First-principles data

Cd3 Mn3 S2 Se4 (space group P-3m1) by r2SCAN (remark: not the ground state) → theoretical band gap 0.0 eV
Br4 Li3 Na1 (space group Pm-3m) by LDA → hole mass (harmonic mean over directions) 0.811 m_e, shear modulus (Hill average) 19.08 GPa, Young's modulus (Hill average) 47.58 GPa, highest zone-centre vibration of the computed cell 237.7 cm⁻¹, energy of mixing from NaBr and LiBr in the Fm-3m structure 27.22 meV/atom, Poisson's ratio (Hill average) 0.247
Hf1 O6 Si1 Sn2 (space group R3), under biaxial strain of -3% in the (0001) plane, other dimensions fixed by rVV10 → energy relative to the unstrained cell 23.17 meV/atom, mean in-plane stress, positive in tension -8.369 GPa
La2CuO4 (space group Cmce) by PBEsol → lowest optical phonon at the zone centre (negative if imaginary) 65.91 cm⁻¹
Hf1 O6 Pb2 Zr1 (space group R3m) by r2SCAN-L → electron effective mass 0.37 electron masses
In4 Lu1 S8 Sc1 (space group C2/m), under biaxial strain of -3% in the (010) plane, other dimensions fixed by PET-OMAD-S (machine-learned potential) (remark: without LO-TO splitting) → highest zone-center phonon 325 cm⁻¹
Al1 Mg1 Pt1 Rh1 (space group F-43m) by RPA@r2SCAN → formation energy -0.9 eV per atom
Al1 Ga1 In2 S1 Se1 Te2 (space group Cm) by HSE06+D3(BJ) → formation energy -0.5 eV per atom
Cu1 Rh1 (space group Amm2) by SevenNet-l3i5 (machine-learned potential) → volume 13 Å³ per atom
Al4 Ga1 N2 P3 (space group I-4m2) by PBEsol (remark: without LO-TO splitting) → highest zone-center phonon 579 cm⁻¹
Cr1 Ir3 Mn3 V1 (space group P-6m2) by r2SCAN (remark: without LO-TO splitting) → highest zone-center phonon 282 cm⁻¹
Al6 Ga1 P7 (space group R3m) by PET-OMat-S (machine-learned potential) (remark: without LO-TO splitting) → highest zone-center phonon 469 cm⁻¹
Cl6 Na2 Pb1 Sn1 (space group R3) by r2SCAN → lattice constant a 7.293 Å, lattice constant c 18.67 Å, density 3.386 g/cm³, mean distance to the nearest neighbour 2.728 Å
Cd4 Hg2 S3 Se2 Te1 (space group Cm), under biaxial strain of -3.6% in the (001) plane, other dimensions fixed by PBEsol+D3(BJ) → theoretical band gap 0.0 eV
O7 Sc2 V2 (space group C2/m) by HISS → magnetic moment 0.2 μB per atom
Ag1 Hf1 S4 Y1 (space group Imma) by r2SCAN → electron effective mass 0.37 electron masses